Simulation summary

optB86b-vdW run on RhCu in Pm-3m finished: formation energy from the elements = 0.2 eV atom⁻¹
vdW-DF2 run on CdSr2RhO5 in Immm finished: formation energy from the elements = -1.9 eV atom⁻¹
r2SCAN run on GaSe in I4/mmm finished: formation energy from the elements = -0.4 eV atom⁻¹ [experiment: GaSe (phase not stated): formation enthalpy = -161.2 kJ/mol, or -0.8354 eV/atom]
r2SCAN run on MnRhCoAl in P-42m, #111 finished: formation energy from the elements = -0.6 eV atom⁻¹